We ran vdW-DF3-opt1 on the (010) surface of MgSn5Te6 in C2/m (13.2 Å film) and found that its ionisation energy is 4.72 eV.

We ran HSE06 on a (100)-oriented surface of tetragonal RhCs2F4Cl2 in I4/mmm, tetragonal (t_film = 6.9 Å) and found that its ionisation energy is 7.59 eV.